First-principles data

carbon interstitial close to the SiO2/Si3N4 interface, 1.3 Å into the amorphous SiO2 from interface 2, bonded to 1 N + 1 O + 1 Si at charge +2, bonded to 1 O + 2 Si at charge -2 by hybrid DFT (HSE06) (remark: one site in one model; shallow levels aren't counted; the defect moves or rebonds away from this site) -> stable charge state q at EF = EV (amorphous Si3N4) 0.00 e, stable charge q with the Fermi energy at the amorphous Si3N4 conduction-band edge -2 e